AuCuGa$_{2}$O$_{4}$ [P$\bar{6}$m2], at 4 GPa by WC -> theoretical band gap 0.27 eV